| formula | case | method | remark | ionisation energy change ΔIE from the bare film (bulk band-edge reference, two-face average) [eV] |
|---|---|---|---|---|
| free-standing (100) slab of antipolar orthorhombic (Pbca) HfO2 with 6 cation layers | indexed with a = 10.0 Å, b = 5.2 Å, c = 5.0 Å, coverage of 2 H2O per 26 Å² on each surface | one-shot HSE06 on r²SCAN+rVV10 orbitals and geometries | not checked against measurements; sensitive to the arrangement of H | -0.60 |
| a free-standing (101) film of 8 cation layers cut from polar orthorhombic (Pca21) ZrO2 | polar axis c, with 1 H2O taken up on each face and 1 × (H⁺ taken off on the positive face and H⁺ added on the negative face) per 37 Å² cell | one-shot HSE06 on r²SCAN+rVV10 orbitals and geometries | not checked against measurements; sensitive to the arrangement of H | -0.34 |
| freestanding (-111)-oriented monoclinic Hf0.5Zr0.5O2 (P21/c) thin film with a thickness of 5 cation layers | cations ordered in alternating Hf and Zr planes, 1 HCl per surface, in-plane cell area 44 Å² | one-shot HSE06 on r²SCAN+rVV10 orbitals and geometries | not checked against measurements; sensitive to the arrangement of H | 0.16 |